Calculated properties

compound, symmetry, case, method, volume per atom [A^3/atom]
VNi5, No. 65, -, HSE06, 11
Nb2WB6, No. 166, -, rSCAN, 9
Ni2Se, No. 63, -, rVV10, 16
Sr4GeTe5, No. 139, -, r²SCAN, 36
InSnF5, No. 71, +1.5% biaxial strain parallel to (001), PBEsol, 21
AuPt2Zn, No. 119, -1% biaxial strain parallel to (001), r2SCAN+D3(BJ), 15
PtSSe, No. 12, +1.2% biaxial strain parallel to (100), r2SCAN+D3(BJ)-ATM+SOC, 22
Mn2CoZn, No. 99, -1.5% biaxial strain parallel to (100), PET-OMat-S (machine-learned potential), 12
Ra2SrCaBr8, No. 12, -, PBEsol, 35
Hf2RuAu, No. 225, -, r²SCAN, 18
Rh3In2S2 shandite, -, -, PBEsol, 17
CuAgGa2Se4, I-4, -, MS1, 23
Ag2Rh5, No. 139, -, r²SCAN, 15
V4Se5S3, No. 8, -, rVV10, 20
Sc2ZrPd3, No. 123, -, r2SCAN+SOC, 18
Hg3Ga3Sb2AsTe3, Cm, -, MACE-MPA-0 (machine-learned potential), 32